We ran rev-vdW-DF2 on Zn dopant at the coincidence-site-lattice interface between Mo(110) and two stacked graphene sheets (one solute atom per 1.12 nm², matched at 16:22 surface cells, rotated by 6.2°, graphene strained by -0.1% and -2.6%) (remark: the same calculation in r2SCAN missed its lab check; an idealized interface, with no sites tried inside the graphene) and found that its Δ(2γ_int) per solute atom in the Rice-Wang model, solute on the Mo fracture surface (negative = embrittling) is -0.18 eV.
We ran r²SCAN on nitrogen at the Σ7 (321)[-111] symmetric tilt grain boundary in fcc copper (one solute atom per 0.96 nm²) (remark: only its sign was checked against measurements) and found that its Δ(2γ_int) per solute atom in the Rice-Wang model, solute in the as-cleaved position (negative = embrittling) is -0.37 eV and its change in the Griffith work of interfacial separation due to the solute (solute left at the site where cleavage finds it) is -0.06 J m⁻².
We ran RPBE on Zr at the coincidence interface of Mo(110) with N-terminated TiN(111) (one solute atom per 0.98 nm², matched at 14:13 surface cells, rotated by 0.8°, TiN strained by 0.2% and -2.7%) (remark: the same calculation in r2SCAN missed its lab check; an idealized interface, with no sites tried inside the TiN; the fracture surfaces are metastable) and found that its change in ideal work of separation per segregant atom, Rice-Wang thermodynamic model, segregant on the TiN fracture surface (negative if embrittling) is -2.58 eV.
We ran GGA-PBEsol on selenium at the Σ9 (114)[1-10] symmetric tilt grain boundary in bcc molybdenum (one solute atom per 0.84 nm²) (remark: only its sign in r2SCAN was checked against measurements) and found that its Δ(2γ_int) per solute atom in the Rice-Wang model, solute in the as-cleaved position (negative = embrittling) is -2.39 eV.
When Ti substituting for Al at the coincidence interface of Al3Sc(111) with Ta-terminated WC-type TaN(0001) (one solute atom per 0.87 nm², matched at 1:4 surface cells, rotated by 0°, TaN strained by -1.6% and -1.6%) is calculated with RPBE (remark: the same calculation in r2SCAN missed its lab check; an idealized interface, with no sites tried inside the TaN; the conductor would break within itself first), the change in ideal work of separation per segregant atom, Rice-Wang thermodynamic model, segregant on the Al3Sc fracture surface (negative if embrittling) is 0.07 eV.
When P substituting for Ir at the Σ3 (111)[1-10] symmetric tilt grain boundary in CsCl-type IrAl (one solute atom per 0.62 nm²) is calculated with RPBE (remark: not checked against measurements; the fracture surfaces are metastable), the Δ(2γ_int) per solute atom in the Rice-Wang model, solute in the as-cleaved position (negative = embrittling) is -1.73 eV.
We ran RPBE on zinc at the coincidence-lattice interface of iridium (111) with the titanium-terminated (111) face of TiN (one solute atom per 1.02 nm², matched at 16:13 surface cells, rotated by 13.9°, TiN strained by 0.8% and 0.8%) (remark: the same calculation in r2SCAN missed its lab check; an idealized interface, with no sites tried inside the TiN; the conductor would break within itself first) and found that its change in ideal work of separation per segregant atom, Rice-Wang thermodynamic model, segregant on the TiN fracture surface (negative if embrittling) is -0.18 eV.
When Co substituting for Ni at the Σ7 (321)[-111] symmetric tilt grain boundary in CsCl-type NiAl (one solute atom per 0.92 nm²) is calculated with RPBE (remark: not checked against measurements), the Rice-Wang ΔW_sep per solute, most favorable free-surface site on either side of the fracture (< 0 embrittling) is 0.09 eV.
When Mg on the W site at the (112)[1-10] symmetric tilt grain boundary in C11b WSi2 (one solute atom per 0.82 nm²) is calculated with r²SCAN (remark: not checked against measurements), the Rice-Wang ΔW_sep per solute, most favorable free-surface site on either side of the fracture (< 0 embrittling) is -1.57 eV, the solute-induced change in work of separation, with the solute at its most stable site on either fracture surface is -0.31 J m⁻² and the solute segregation energy to the free surface of WSi2, substitutional bulk reference, most favourable site on either fracture surface (negative favours segregation) is -2.84 eV.
We ran rev-vdW-DF2 on Mg substituting for Cu at the coincidence interface of Al-terminated θ-CuAl2(001) with two sheets of graphene (one solute atom per 1.08 nm², matched at 3:20 surface cells, rotated by 15°, graphene strained by 3.5% and -0.4%) (remark: the same calculation in r2SCAN missed its lab check; an idealized interface, with no sites tried inside the graphene; a lower, rearranged form isn't counted; may depend strongly on the coverage; a lower, rearranged form on a fracture surface isn't counted) and found that its change in ideal work of separation per segregant atom, Rice-Wang thermodynamic model, segregant on the CuAl2 fracture surface (negative if embrittling) is -0.01 eV.
When Mg at the (20-21)[1-210] symmetric tilt grain boundary of hcp Ru (one solute atom per 0.72 nm²) is calculated with r²SCAN (remark: only its sign was checked against measurements; the host has moments that may be an artifact), the Rice-Wang ΔW_sep per solute, most favorable free-surface site on either side of the fracture (< 0 embrittling) is -1.02 eV and the solute-induced change in work of separation, with the solute at its most stable site on either fracture surface is -0.23 J m⁻².
We ran r²SCAN on Si substituting for Al at the coincidence interface of RuAl(110) with O-terminated α-quartz SiO2(0001) (one solute atom per 1.26 nm², matched at 10:6 surface cells, rotated by 0°, SiO2 strained by 1.1% and -1%) (remark: this method missed its lab check; an idealized interface, with no sites tried inside the SiO2; the partner has distorted; may not be fully relaxed; the host has moments that may be an artifact; the interface was relaxed in a higher electronic state; the conductor would break within itself first; the fracture surfaces are metastable; the bare oxygen-rich face may have a lower form) and found that its change in ideal work of separation per segregant atom, Rice-Wang thermodynamic model, segregant on the RuAl fracture surface (negative if embrittling) is 0.03 eV and its ΔW_sep (solute on the RuAl fracture surface) is 0.00 J m⁻².
When Si at the Σ19 symmetric tilt grain boundary of bcc W with boundary plane (116) and tilt axis [1-10] (one solute atom per 0.62 nm²) is calculated with GGA-PBEsol (remark: only its sign in r2SCAN was checked against measurements), the Rice-Wang ΔW_sep per solute, most favorable free-surface site on either side of the fracture (< 0 embrittling) is -0.59 eV.
When interfacial In in the Mo(110)/Si3N4(0001) coincidence interface (beta polymorph of Si3N4) (one solute atom per 1.05 nm², matched at 15:2 surface cells, rotated by 19.5°, Si3N4 strained by 3.6% and 1.5%) is calculated with GGA-PBEsol (remark: the same calculation in r2SCAN missed its lab check; an idealized interface, with no sites tried inside the Si3N4; the fracture surfaces are metastable; the parted face has a broken bond, near which the guest sits; includes a transfer of charge that parted faces wouldn't have), the change in ideal work of separation per segregant atom, Rice-Wang thermodynamic model, segregant on the Si3N4 fracture surface (negative if embrittling) is -1.39 eV.
We ran RPBE on Mo substituting for Al at the Σ5 (310)[001] symmetric tilt grain boundary in θ-CuAl2 (one solute atom per 0.91 nm²) (remark: not checked against measurements) and found that its Δ(2γ_int) per solute atom in the Rice-Wang model, solute in the as-cleaved position (negative = embrittling) is 0.75 eV.
We ran r²SCAN on Sn at the Ru(0001)/TiN(111) coincidence interface with Ti-terminated TiN (one solute atom per 1.01 nm², matched at 16:13 surface cells, rotated by 13.9°, TiN strained by 0.3% and 0.3%) (remark: this method missed its lab check; an idealized interface, with no sites tried inside the TiN; the conductor would break within itself first) and found that its Δ(2γ_int) per solute atom in the Rice-Wang model, solute on the Ru fracture surface (negative = embrittling) is -1.73 eV and its ΔW_sep (solute on the Ru fracture surface) is -0.27 J m⁻².
We ran RPBE on Ta substituting on the Si site at the (211) twin interface in C11b-type MoSi2 (one solute atom per 0.85 nm²) (remark: not checked against measurements) and found that its Δ(2γ_int) per solute atom in the Rice-Wang model, solute in the as-cleaved position (negative = embrittling) is 1.26 eV.
We ran GGA-PBEsol on Ni at the coincidence interface of Mo(110) with Ti(0001) (one solute atom per 1.05 nm², matched at 15:14 surface cells, rotated by 0.4°, Ti strained by 1.4% and -0.6%) (remark: the same calculation in r2SCAN missed its lab check; an idealized interface, with no sites tried inside the Ti; the partner has distorted; may depend strongly on the coverage) and found that its Δ(2γ_int) per solute atom in the Rice-Wang model, solute on the Ti fracture surface (negative = embrittling) is 1.09 eV.
When P on the Cu site at the CSL interface between Al-terminated θ-CuAl2(001) and Ta-terminated TaN(0001) in the WC structure (one solute atom per 1.08 nm², matched at 3:15 surface cells, rotated by 15°, TaN strained by 0.1% and -3.7%) is calculated with GGA-PBEsol (remark: the same calculation in r2SCAN missed its lab check; an idealized interface, with no sites tried inside the TaN; the fracture surfaces are metastable; a lower, rearranged form isn't counted; may depend strongly on the coverage; the conductor would break within itself first), the change in ideal work of separation per segregant atom, Rice-Wang thermodynamic model, segregant on the CuAl2 fracture surface (negative if embrittling) is -0.64 eV.
We ran RPBE on La impurity at the coincidence-matched Cu(111)/Ta(110) (bcc) heterointerface (one solute atom per 0.78 nm², matched at 14:10 surface cells, rotated by 10.2°, Ta strained by 3.1% and -2.7%) (remark: the same calculation in r2SCAN missed its lab check; an idealized interface, with no sites tried inside the Ta; the conductor would break within itself first) and found that its Δ(2γ_int) per solute atom in the Rice-Wang model, solute on the Cu fracture surface (negative = embrittling) is -1.53 eV.